[r2SCAN+rVV10] NiAu in P4/nmm, at 6 GPa: theoretical bandgap energy = 0.0 eV
[HSE06] Mg4S2SeTe in Amm2: theoretical bandgap energy = 2.5 eV
[HSE06+D3(BJ)] HfSnPtSe6 in R3, (0001) plane strained biaxially by -1.2%: theoretical bandgap energy = 1.3 eV
[LDA] zinc monoxide in F-43m, +1.5% axial strain in the [001] direction: theoretical bandgap energy = 0.6 eV; vs experiment: unstrained ZnO (zinc blende, F-43m): band gap = 3.27 eV
[r2SCAN+D3(BJ)] Ti2Sn3S4Se6 in P3m1 (remark: doubtful: the gap is so narrow that the bands may be crossed or inverted): theoretical bandgap energy = 0.0 eV
[LDA+SOC] BaGa2H6 in R3m: theoretical bandgap energy = 2.5 eV
[HSE06] Rb2YH5 in I4mm: theoretical bandgap energy = 4.1 eV
[evGW0@r2SCAN] GeSi2 in C2/m: theoretical bandgap energy = 1.0 eV